Crystal, Space group, Case, Functional, Remark, Result
sinoite (Si2N2O), -, "interstitial Pt (Pt(i)) diffusion, path: the lowest for long-range travel along one line, charge 0", HSE06, a rival form or path lies close; not checked against measurements, "pressure derivative of the migration barrier, dE_m/dP 1.8 Å3; biaxial strain sensitivity of the activation energy for migration, (001) plane, tension positive -34 meV/%; change in migration barrier per unit tensile strain, uniaxial stress along [100] 14 meV/%"
tetragonal GeO2, -, "migration of the Nb(Ge)–V(Ge) pair, path: the lowest for long-range travel along one line, charge -3", PBEsol, a rival form or path lies close; not checked against measurements, "pressure derivative of the migration barrier, dE_m/dP 7.5 Å3; biaxial strain sensitivity of the activation energy for migration, (001) plane, tension positive -152 meV/%; minimum strain derivative of the migration barrier over orientations, uniaxial stress along [100] (tensile strain positive) -52 meV/%; maximum strain derivative of the migration barrier over orientations, uniaxial stress along [100] (tensile strain positive) -24 meV/%"
zinc-blende ZnS, "F-43m, #216", "migration of the Mg(Zn)–V(Zn) pair, path: the lowest for long-range travel, charge -2", HSE06, a rival form or path lies close; not checked against measurements, "pressure derivative of the migration barrier, dE_m/dP -3.2 Å3; dE_m/dε for in-plane biaxial strain, (001) plane (ε > 0 in tension, min. over orientations) -29 meV/%; highest slope of migration energy vs. tensile biaxial strain in the (001) plane among hop orientations 95 meV/%; minimum strain derivative of the migration barrier over orientations, uniaxial stress along [110] (tensile strain positive) -15 meV/%; maximum strain derivative of the migration barrier over orientations, uniaxial stress along [110] (tensile strain positive) 67 meV/%"
Nb, -, "migration of the Cr(Nb)–V(Nb) pair, path: the lowest for long-range travel", PBEsol, an unconfirmed saddle; this method missed its lab check, "pressure derivative of the migration barrier, dE_m/dP 2.9 Å3"
InP, -, "interstitial He (He(i)) diffusion, path: the lowest for long-range travel, charge 0", PBEsol, a rival form or path lies close; the same calculation in r2SCAN missed its lab check, "pressure derivative of the migration barrier, dE_m/dP 2.4 Å3; biaxial strain sensitivity of the activation energy for migration, (001) plane, tension positive -9 meV/%; minimum strain derivative of the migration barrier over orientations, uniaxial stress along [110] (tensile strain positive) -18 meV/%; maximum strain derivative of the migration barrier over orientations, uniaxial stress along [110] (tensile strain positive) 9 meV/%"
HfSiO4, I41/amd, "Br migration by the interstitial mechanism, path: the lowest for long-range travel along one line, charge +1", r²SCAN, a rival form or path lies close; not checked against measurements, "pressure derivative of the migration barrier, dE_m/dP 3.5 Å3; biaxial strain sensitivity of the activation energy for migration, (001) plane, tension positive -131 meV/%; minimum strain derivative of the migration barrier over orientations, uniaxial stress along [100] (tensile strain positive) -197 meV/%; maximum strain derivative of the migration barrier over orientations, uniaxial stress along [100] (tensile strain positive) 72 meV/%"